Computed values

When amorphous Ge26Se74 is calculated with HSE (remark: a learned potential made the glass), the calculated band gap excluding tail states is 2.37 eV.
We ran HSE on non-crystalline As47Te53 (remark: a learned potential made the glass) and found that its calculated band gap excluding tail states is 1.33 eV.
We ran HSE on non-crystalline Ge33.5S66.5 (remark: a learned potential made the glass) and found that its calculated band gap excluding tail states is 3.01 eV.
When non-crystalline Ge7As27Te54.1Se11.9 is calculated with r²SCAN+D3 (remark: a learned potential made the glass), the calculated band gap excluding tail states is 1.07 eV.
We ran HSE on non-crystalline Ge16As24Te60 (remark: a learned potential made the glass) and found that its calculated band gap excluding tail states is 1.34 eV.
When amorphous Sb21Si11S38.8Te29.2 is calculated with HSE (remark: a learned potential made the glass), the calculated band gap excluding tail states is 1.90 eV.
We ran HSE on non-crystalline As33Sb21S46 (remark: a learned potential made the glass) and found that its calculated band gap excluding tail states is 2.17 eV.
We ran r²SCAN+D3 on non-crystalline Ge11.5As12Sb24Se52.5 (remark: a learned potential made the glass) and found that its calculated band gap excluding tail states is 1.45 eV.
When amorphous As27Ge18Te55 is calculated with HSE (remark: a learned potential made the glass), the calculated band gap excluding tail states is 1.34 eV.
When non-crystalline Ge15Te85 is calculated with HSE (remark: a learned potential made the glass), the calculated band gap excluding tail states is 1.22 eV.
We ran r²SCAN+D3 on non-crystalline As16Se84 (remark: a learned potential made the glass) and found that its calculated band gap excluding tail states is 1.55 eV.
When non-crystalline As35Sb25Se40 is calculated with HSE (remark: a learned potential made the glass), the calculated band gap excluding tail states is 1.73 eV.
When non-crystalline Ge18As13Te69 is calculated with HSE (remark: a learned potential made the glass), the calculated band gap excluding tail states is 1.32 eV.
We ran HSE on non-crystalline Ge14Si19As27Te32.8Se7.2 (remark: a learned potential made the glass) and found that its calculated band gap excluding tail states is 1.56 eV.
When non-crystalline Ge21As10Sb18Se51 is calculated with HSE (remark: a learned potential made the glass), the calculated band gap excluding tail states is 1.84 eV.
We ran HSE on amorphous Ga13Si7Te59.2Se20.8 (remark: a learned potential made the glass) and found that its calculated band gap excluding tail states is 1.37 eV.